DFT results

r2SCAN run on VSe2, neutral Se vacancy in a sheet, 36-atom cell (remark: doubtful) finished: E_vac − EF = 5.40 eV
HSE06 run on Ta8Cr(110) slab (I4/mmm, #139), 6.9 Å film finished: E_vac − EF = 4.98 eV
r²SCAN+SOC run on TaRh(001) slab (P2/m, #10), 11.3 Å film finished: E_vac − EF = 4.49 eV
PBEsol run on Ge3Se4(110) slab (C2/m, #12), 7.1 Å film finished: E_vac − EF = 5.00 eV
OFR2 run on YCo4Sn2Ge4 (I-42m), (001) surface, 8.3 Å film finished: E_vac − EF = 4.77 eV
LDA run on SrCaPtAl (R3m), (11-20) surface, 12.9 Å film finished: E_vac − EF = 3.28 eV
PBEsol run on Pd2ZnIn2, (100) film, about 10 Å thick (on the ordered crystal's own axes) finished: E_vac − EF = 4.50 eV
r²SCAN+rVV10 run on BaPd2P4(100) slab (I4/mmm, #139), 13.6 Å film finished: E_vac − EF = 4.27 eV
r2SCAN run on V3SiC(001) slab (Pnma, #62), 22.2 Å film finished: E_vac − EF = 4.28 eV
PBEsol run on Pd2NiAu(10-10) slab (R-3m, #166), 7.9 Å film finished: E_vac − EF = 5.13 eV
SOGGA run on YbPt3(111) slab (Pm-3m, #221), 4.7 Å film finished: E_vac − EF = 4.03 eV
HSE06 run on CoTi2S4(001) slab (C2/m, #12), 15.3 Å film finished: E_vac − EF = 5.07 eV